## bare, unpassivated (110) GaAs, surface Ga atom (bonded to 3 As, and to N of the adsorbate; 0.4 Å below the adsorbate-free surface's top heavy atom) beside intact adsorbed HNMe2, surface coverage 0.74 nm⁻²
PBEsol ΔSCF on r²SCAN+rVV10 geometries results
remark: its lab check passed, but had no case like this; its calibration, in a metal, may not carry over
Ga 2p3/2 BE (vs. E_vac of the adsorbate-free surface, one-point calibration to experiment): 1121.71 eV

## bare, unpassivated (10-10) GaN, surface Ga atom (bonded to 3 N, and to N of the adsorbate; level with the adsorbate-free surface's top heavy atom; Ga-N 1.86 to 2.00 Å, Ga-adsorbate N 2.15 Å) beside the adsorbed product of the step NH3 → NH2* + H* (NH3 dissociates at a bond to H), surface coverage 1.01 nm⁻²
HSE06 ΔSCF on r²SCAN+rVV10 geometries results
remark: its lab check passed, but had no case like this; its calibration, in a metal, may not carry over; the product may have lower forms
Ga 2p3/2 BE (vs. E_vac of the adsorbate-free surface, one-point calibration to experiment): 1121.90 eV

## β-Si3N4(10-10) with 4.5 NH2 and 4.5 NH per nm², Ga atom (bonded to 3 C, and to N of the surface) of intact adsorbed GaMe3, coverage 0.76 per nm²
r²SCAN ΔSCF on r²SCAN+rVV10 geometries results
remark: its lab check passed, but had no case like this; its calibration, in a metal, may not carry over
Ga 2p3/2 BE (vs. E_vac of the adsorbate-free surface, one-point calibration to experiment): 1120.42 eV

## bare (010) β-Ga2O3, surface Ga atom (bonded to 5 O; 1.7 Å below the adsorbate-free surface's top heavy atom) beside reacted GaMe3 (split into C2H6Ga (on O) and CH3 (on Ga)), surface coverage 0.73 nm⁻²
PBEsol ΔSCF on r²SCAN+rVV10 geometries results
remark: its lab check passed, but had no case like this; the surface is metastable, as it has a lower form; its calibration, in a metal, may not carry over; other products may be lower
Ga 2p3/2 BE (vs. E_vac of the adsorbate-free surface, one-point calibration to experiment): 1123.21 eV

## OH-terminated amorphous InGaZnO4 (6.9 OH nm⁻²), surface Ga atom (bonded to 4 O, and to N of the adsorbate; 1.1 Å below the adsorbate-free surface's top heavy atom) beside the adsorbed product of the step O-Ga(NMe2)2* + H2O → O-Ga(NMe2)(OH)* + HNMe2 (earlier: Ga(NMe2)3 monomer binds at O-H and loses NMe2 as HNMe2), surface coverage 0.86 nm⁻²
HSE06 ΔSCF on r²SCAN+rVV10 geometries results
remark: its lab check passed, but had no case like this; one small patch, and a learned potential made the glass; the surface is metastable, as it has a lower form; its calibration, in a metal, may not carry over; the product may have lower forms
Ga 2p3/2 BE (vs. E_vac of the adsorbate-free surface, one-point calibration to experiment): 1122.14 eV